Calculated properties

crystal & symmetry & functional & result \\
\hline
Cr3O24P6Sb & P1 & r²SCAN+U & elastic stiffness constant C45 1.9 GPa; elastic stiffness constant C46 -5.3 GPa; elastic stiffness constant C56 1.4 GPa \\
C10H12ClNO3 & P21 & r²SCAN+rVV10 & elastic stiffness constant C46 -2.2 GPa \\
Pd4PtY5 & P4/mmm & DFT-r2SCAN & elastic stiffness constant C11 154 GPa; elastic stiffness constant C12 76.5 GPa; elastic stiffness constant C13 74.9 GPa; elastic stiffness constant C33 153 GPa; elastic stiffness constant C44 32.5 GPa; elastic stiffness constant C66 32.7 GPa \\
Ba2O5Sc2 & C2/c & DFT-r2SCAN & elastic stiffness constant C11 127 GPa; elastic stiffness constant C12 63.2 GPa; elastic stiffness constant C13 73.1 GPa; elastic stiffness constant C22 67.4 GPa; elastic stiffness constant C23 50.4 GPa; elastic stiffness constant C33 89.1 GPa \\
Al5FeRh4 & P4/mmm & DFT-r2SCAN & elastic stiffness constant C11 358 GPa; elastic stiffness constant C12 123 GPa; elastic stiffness constant C13 109 GPa; elastic stiffness constant C33 319 GPa; elastic stiffness constant C44 128 GPa; elastic stiffness constant C66 132 GPa \\
TaPtTe5 & Cmcm & r²SCAN+rVV10 & elastic stiffness constant C44 4.4 GPa; elastic stiffness constant C55 40.2 GPa; elastic stiffness constant C66 9.5 GPa \\
Mn3F8·12H2O & P-1 & r²SCAN+U+rVV10 & elastic stiffness constant C24 -2.2 GPa; elastic stiffness constant C25 1.1 GPa; elastic stiffness constant C26 -4.7 GPa; elastic stiffness constant C34 7.1 GPa; elastic stiffness constant C35 -3.7 GPa; elastic stiffness constant C36 -4.7 GPa \\
Cu2Sc2Sn & P4/mbm & DFT-r2SCAN & elastic stiffness constant C11 173 GPa; elastic stiffness constant C12 60.7 GPa; elastic stiffness constant C13 71.6 GPa; elastic stiffness constant C33 126 GPa; elastic stiffness constant C44 68.1 GPa; elastic stiffness constant C66 56.9 GPa \\